Task: estimate the r²SCAN (VASP) result for tin on an arsenic site at a coherent twin boundary (CTB) on (111) in BAs (#216) (rotational twin, q = -1, referenced to the corresponding bulk site on the polar fault's low-energy side) (remark: not checked against measurements; uncertain by about 0.005 eV from the potential step across the fault).
Answer: segregation energy in a hexagonally stacked layer 1.1 Å from the fault centre towards the cation face -0.085 eV, site energy E_site in cubic (ABC) stacking at a distance of 1.7 Å from the central plane of the fault in the anion-face direction -0.011 eV, site energy ΔE in a cubic stacking environment, 3.8 Å from the centre of the planar defect towards the cation-terminated face -0.002 eV, site energy E_site in cubic (ABC) stacking at a distance of 4.5 Å from the central plane of the fault in the anion-face direction 0.031 eV and site energy ΔE in a cubic stacking environment, 6.6 Å from the centre of the planar defect towards the cation-terminated face -0.002 eV